DFT results

formula; case; functional; result
layered hexagonal AlN alloyed with Zn and Si (16.7% and 16.7% of the cation sublattice, respectively), flat layers imposed; in-plane cell vectors of the wurtzite phase's (0001) plane scaled by -3% biaxial strain, one special quasi-random Al₃₂Zn₈Si₈N₄₈ cell; r2SCAN+rVV10; "N effective coordination number 3.3; average bond length of N 1.776 Å"
(Zn, O)-codoped Al₀.₆₇Sc₀.₃₃N in the layered hexagonal structure (buckling fixed at zero, 2.08% cation and 2.08% anion substitution, respectively); zero stress, one Al₃₁Sc₁₆ZnN₄₇O special quasirandom structure (SQS); r2SCAN+rVV10; "N effective coordination number 4.6; average bond length of N 2.013 Å; O effective coordination number 4.4; average bond length of O 2.051 Å"